gas-phase reaction MoH2Cp2 + Si(NH2)(OSiH3)3 → MoH2(NH2)Cp + Si(OSiH3)3(cyclo[CHCHCHCHCH]), second reactant: a molecular model of an amino group on oxide; surface modeled: silicon oxynitride
functional: r2SCAN-D4//ωB97X-D3(BJ)
remark: not checked against measurements
reaction enthalpy at 298 K: 241.8 kJ/mol

homogeneous gas-phase protolytic reaction between Rh(CH₂CHCH₂)(CO)₂ and HBr producing RhBr(CO)₂ and CH₃CHCH₂
functional: PBE0-D3(BJ)//ωB97X-D3(BJ)
remark: the same calculation in ωB97M-V missed its lab check on transition metals' reaction enthalpies
reaction enthalpy at 298 K: 10.4 kJ/mol

gas-phase ligand exchange AlH(CH3CH(CH3)O)(CH3) + BH3 → AlH2(CH3CH(CH3)O) + BH2CH3
functional: PBE0-D3(BJ)//ωB97X-D3(BJ)
remark: not checked against measurements
reaction enthalpy at 298 K: -11.4 kJ/mol

the gas-phase protolysis Al(CH3)2Cl + PH3 → Al(CH3)2(PH2) + HCl
functional: PBE0-D3(BJ)//ωB97X-D3(BJ)
reaction enthalpy at 298 K: 116.6 kJ/mol

homogeneous gas-phase protolytic reaction between GaH(CH₃)₂ and H₂ producing GaH₂(CH₃) and CH₄
functional: CCSD(T)//ωB97X-D3(BJ)
reaction enthalpy at 298 K: -20.8 kJ/mol

the gas-phase reaction MoH2Cp2 + SiH(OSiH3)3 → MoH(Si(OSiH3)3)Cp2 + H2, second reactant: a molecular model of a hydride; surface modeled: silica
functional: PBE0-D3(BJ)//ωB97X-D3(BJ)
remark: not checked against measurements
reaction enthalpy at 298 K: -52.5 kJ/mol

the gas-phase abstraction Ru(dmbd)(CO)3 + Br → Ru(CH3C(CH2)C(CH2)CH2)(CO)3 + HBr, dmbd: 2,3-dimethylbutadiene
functional: r2SCAN-D4//ωB97X-D3(BJ)
remark: the same calculation in ωB97M-V missed its lab check on transition metals' reaction enthalpies
reaction enthalpy at 298 K: 2.5 kJ/mol

gas-phase insertion Pt(CH3)3Cp + SiCl2 → Pt(SiCl2CH3)(CH3)2Cp
functional: r2SCAN-D4//ωB97X-D3(BJ)
remark: the same calculation in ωB97M-V missed its lab check on transition metals' reaction enthalpies
reaction enthalpy at 298 K: -306.4 kJ/mol